Formula; Symmetry; System; experiment; Method; Calculated smallest direct gap [eV]
AlYScN3; P3m1; -; -; LDA (VWN); 1.379
AlBaGeH; P3m1; +0.8% uniaxial strain along [0001]; -; PBE0@PBE; 2.148
GaBO3; R-3c; on the lattice of LuBO3; -; HSE06@PBE; 2.897
ordered ZnSe0.5Te0.5; R3m; -; ZnSe0.5Te0.5 (alloy, F-43m): band gap 2.3 eV; PBE+D3; 0.662
Li2KSb; Fm-3m; -; -; DFT (LDA); 1.613
marcasite-type FeP2; Pnnm; -; -; GW (G0W0@PBE); 0.986
InB3N4; P-43m; -0.75% biaxial strain in the (001) plane; -; DFT-r2SCAN; 3.812
CaSiO3; R-3c; -; -; DFT-PBEsol; 3.703